Calculations on ScRh3B in Pm-3m with r2SCAN meta-GGA yield a density of 8.83 g/cm³, an energy above competing phases of -99 meV/atom and a states at Fermi level of 0.648 per eV per atom.
With HSE06 hybrid DFT, we obtain for bismuthinite (Bi2S3) a computed band gap of 1.98 eV. As measured, it has a band gap of 1.3 eV (direct).
Calculations on trigonal Zr3B4Cl2 in P-3m1 with DFT (PBE) yield a density of 4.81 g/cm³, a cohesive energy of 6.41 eV/atom and a states at Fermi level of 0.15 per eV per atom.
With DFT (PBE), we obtain for cubic Ti2TaNb in Fm-3m a density of 8.77 g/cm³, an energy above competing phases of 100 meV/atom, a cohesive energy of 6.32 eV/atom and a states at Fermi level of 2.15 per eV per atom.
With r2SCAN meta-GGA, we obtain for tetragonal K3CuC4 in P4_2/mcm a density of 1.90 g/cm³, an energy above competing phases of 262 meV/atom and a cohesive energy of 4.38 eV/atom.
With r2SCAN meta-GGA, we obtain for MnCo2H3 in Immm a computed band gap of 0.00 eV.
Calculations on InMo6S8 Chevrel phase with r2SCAN meta-GGA yield a volume of 18.6 Å³/atom.
With a constant relaxation time in r²SCAN with spin-orbit coupling, we obtain for orthorhombic K2NaInAs2 in Ibam (temperature: 300, doping: 20) a Seebeck coefficient with 10²⁰ electrons per cm³ at 300 K from the bands alone of -34 μV/K and a Seebeck coefficient with 10²⁰ holes per cm³ at 300 K from the bands alone of 168 μV/K.